Simulation summary

Crystal & Symmetry & Case & Method & Remark & Result \\
\hline
hexagonal MnHf6AsP & No. 174 & (10-10)-layered antiferromagnetic order & PBEsol & doubtful & largest single-site spin moment (m_max) 0.695 μB; energy referenced to the solution from a ferromagnetic initial guess 12.79 meV per Mn atom \\
cubic MnKRbF6 & No. 216 & AFM ↑↑↓↓ & PBEsol & - & largest single-site spin moment (m_max) 2.699 μB; energy relative to the ferromagnetically initialized state -0.774 meV per Mn atom \\